Calculated properties

r2SCAN predicts that Ni₇₇Y₂₃ amorphous alloy (remark: a learned potential made the glass) has a cv (harmonic, 500 K) of 0.372 J/(g K) and a cv (harmonic, 600 K) of 0.375 J/(g K).
HSE06 gives Bᵢ in a-Al₂₀La₂₀O₆₀ (site average) (remark: this method missed its lab check; a learned potential made the glass; only 1 of 6 sites gave a value) a vertical CTL (+2 → +1) vs. VBM of 5.09 eV and a vertical charge transition level below the CBM, charge +2 to +1 of 0.28 eV.